First-principles data

Crystal  Case  Functional  Remark  Result
amorphous SiO2 with 4.1×10¹⁴ OH/cm²  reaction O-[C3H9Si]* + ZrCl4 → O-ZrCl3* + [C3H9Si]Cl at a full inhibitor layer of (dimethylamino)trimethylsilane (bound by SiMe3(NMe2) + H* → SiC3H9* + C2H7N; 2.8 per nm²), lateral cell area: 1.45 nm²  r2SCAN+rVV10  not checked against measurements; one patch of a glass that a learned potential made; the slab has a lower form  transition-state energy referenced to the reactants at infinite separation 1.17 eV; surface reaction barrier starting from the adsorbed state 1.73 eV; ΔE_rxn (separated reactants → adsorbed products) -0.42 eV; overall energy change of reaction from isolated reactants to isolated products -0.06 eV
clean W(110)  reaction Ru(EtCp)2 → C14H17Ru* + H* (by C-H scission; Ru(EtCp)2 = bis(ethylcyclopentadienyl)ruthenium) at a full inhibitor layer of acetic acid (bound by AcOH → C2H3O2* + ½ H2; 7.4 per nm²), less one molecule per cell,, lateral cell area: 1.48 nm²  r2SCAN+rVV10  not checked against measurements  transition-state energy referenced to the reactants at infinite separation 1.27 eV; surface reaction barrier starting from the adsorbed state 1.73 eV; transition-state energy difference between the inhibited and uninhibited surfaces (inhibited − uninhibited, each at its best site) 5.30 eV; ΔE_rxn (separated reactants → adsorbed products) 0.89 eV
clean Ru(0001)  reaction Hf(MeCp)2Me(OMe) → Hf(MeCp)2(OMe)* + Me* (Hf(MeCp)2Me(OMe) = methoxo(methyl)bis(methylcyclopentadienyl)hafnium) at a full inhibitor layer of (dimethylamino)trimethylsilane (bound by SiMe3(NMe2) → SiC5H14N* + ½ H2; 1.9 per nm²), lateral cell area: 1.57 nm²  rev-vdW-DF2//r2SCAN+rVV10  not checked against measurements; from a constrained structure, not a true saddle; the inhibitors move aside, over an unknown barrier; the top may be a constrained point on the way into the layer  transition-state energy referenced to the reactants at infinite separation 0.66 eV; surface reaction barrier starting from the adsorbed state 1.23 eV; transition-state energy difference between the inhibited and uninhibited surfaces (inhibited − uninhibited, each at its best site) 1.86 eV
β-Si3N4(0001) with surface group densities of 6.0 nm⁻² (OH) and 6.0 nm⁻² (NH)  reaction O-H* + Hf(NMe2)4 → O-Hf(NMe2)3* + HNMe2 (Hf(NMe2)4 = tetrakis(dimethylamido)hafnium) at a full inhibitor layer of (dimethylamino)trimethylsilane (bound by SiMe3(NMe2) + H* → SiC3H9* + C2H7N; 2.0 per nm²), less one molecule per cell,, lateral cell area: 1.50 nm²  optB88-vdW//r2SCAN+rVV10  not checked against measurements; from a constrained structure, not a true saddle; the slab has a lower form  transition-state energy referenced to the reactants at infinite separation -1.47 eV; surface reaction barrier starting from the adsorbed state 0.10 eV; transition-state energy difference between the inhibited and uninhibited surfaces (inhibited − uninhibited, each at its best site) -0.34 eV
amorphous Al2O3 with 7.2×10¹⁴ OH/cm²  reaction O-H* + CoCp(CO)2 → O-Co(CO)2* + CpH (CoCp(CO)2 = dicarbonyl(cyclopentadienyl)cobalt), lateral cell area: 1.11 nm²  optB88-vdW//r2SCAN+rVV10  r2SCAN+rVV10 missed its lab check on barriers; one patch of a glass that a learned potential made; the slab has a lower form  transition-state energy referenced to the reactants at infinite separation 0.34 eV